Computed values

RPBE//rev-vdW-DF2 run on surface reaction NH2NH_ads → NHNH_ads + H_ads on single-crystal Ru(0001) finished: activation energy (Ea) relative to the adsorbed reactant state = 1.29 eV